Computed values

crystal & theory & remark & result \\
\hline
W(100) substrate with a pseudomorphic Ni coating & PBEsol & the same calculation in r2SCAN+rVV10 missed its lab check on wetting & energy per atom to add monolayer 1 from the unstrained bulk metal (negative if it wets) -0.81 eV; energy per atom to add monolayer 2 from the unstrained bulk metal -0.14 eV; energy per atom to add monolayer 3 from the unstrained bulk metal 0.49 eV; change in surface energy from the first monolayer, against the bulk metal -1.30 J/m²; binding energy per atom of the first monolayer against free atoms (positive if bound) 6.27 eV; energy per atom to bury the first monolayer under the substrate's top layer 1.15 eV \\
epitaxial Ir film lattice-matched in plane to single-layer WSe$_2$ & rev-vdW-DF2 & the same calculation in r2SCAN+rVV10 missed its lab check on wetting & energy per atom to add monolayer 1 from the unstrained bulk metal (negative if it wets) 3.72 eV; energy per atom to add monolayer 2 from the unstrained bulk metal 0.62 eV; energy per atom to add monolayer 3 from the unstrained bulk metal 0.75 eV; change in surface energy from the first monolayer, against the bulk metal 6.30 J/m²; binding energy per atom of the first monolayer against free atoms (positive if bound) 3.99 eV \\
V(110) substrate with a pseudomorphic Re coating & rev-vdW-DF2 & the same calculation in r2SCAN+rVV10 missed its lab check on wetting & energy per atom to add monolayer 1 from the unstrained bulk metal (negative if it wets) -0.20 eV; energy per atom to add monolayer 2 from the unstrained bulk metal 0.52 eV; energy per atom to add monolayer 3 from the unstrained bulk metal 0.32 eV; change in surface energy from the first monolayer, against the bulk metal -0.50 J/m²; binding energy per atom of the first monolayer against free atoms (positive if bound) 8.28 eV; energy per atom to bury the first monolayer under the substrate's top layer -0.14 eV \\
W(110) substrate with a pseudomorphic Mo coating & rev-vdW-DF2 & the same calculation in r2SCAN+rVV10 missed its lab check on wetting & energy per atom to add monolayer 1 from the unstrained bulk metal (negative if it wets) -0.17 eV; energy per atom to add monolayer 2 from the unstrained bulk metal -0.01 eV; energy per atom to add monolayer 3 from the unstrained bulk metal -0.01 eV; change in surface energy from the first monolayer, against the bulk metal -0.37 J/m²; binding energy per atom of the first monolayer against free atoms (positive if bound) 6.93 eV; energy per atom to bury the first monolayer under the substrate's top layer 0.14 eV \\
pseudomorphic Ti on Ru(0001) & rev-vdW-DF2 & the same calculation in r2SCAN+rVV10 missed its lab check on wetting & energy per atom to add monolayer 1 from the unstrained bulk metal (negative if it wets) -0.33 eV; energy per atom to add monolayer 2 from the unstrained bulk metal 0.07 eV; energy per atom to add monolayer 3 from the unstrained bulk metal 0.16 eV; change in surface energy from the first monolayer, against the bulk metal -0.84 J/m²; binding energy per atom of the first monolayer against free atoms (positive if bound) 5.72 eV; energy per atom to bury the first monolayer under the substrate's top layer -0.37 eV \\
Ir(110) substrate with a pseudomorphic Mo coating & rev-vdW-DF2 & the same calculation in r2SCAN+rVV10 missed its lab check on wetting & energy per atom to add monolayer 1 from the unstrained bulk metal (negative if it wets) -0.38 eV; energy per atom to add monolayer 2 from the unstrained bulk metal 0.36 eV; energy per atom to add monolayer 3 from the unstrained bulk metal 0.19 eV; change in surface energy from the first monolayer, against the bulk metal -0.57 J/m²; binding energy per atom of the first monolayer against free atoms (positive if bound) 7.14 eV; energy per atom to bury the first monolayer under the substrate's top layer -0.47 eV \\
pseudomorphic Pd on bare ZrN(100) & rev-vdW-DF2 & the same calculation in r2SCAN+rVV10 missed its lab check on wetting & energy per atom to add monolayer 1 from the unstrained bulk metal (negative if it wets) 0.44 eV; energy per atom to add monolayer 2 from the unstrained bulk metal -0.08 eV; energy per atom to add monolayer 3 from the unstrained bulk metal 0.02 eV; change in surface energy from the first monolayer, against the bulk metal 0.67 J/m²; binding energy per atom of the first monolayer against free atoms (positive if bound) 3.58 eV \\
Pd(100) substrate with a pseudomorphic Ag coating & rev-vdW-DF2 & the same calculation in r2SCAN+rVV10 missed its lab check on wetting; the program warned about an electronic state & energy per atom to add monolayer 1 from the unstrained bulk metal (negative if it wets) -0.42 eV; energy per atom to add monolayer 2 from the unstrained bulk metal 0.00 eV; change in surface energy from the first monolayer, against the bulk metal -0.87 J/m²; binding energy per atom of the first monolayer against free atoms (positive if bound) 3.18 eV; energy per atom to bury the first monolayer under the substrate's top layer 0.33 eV \\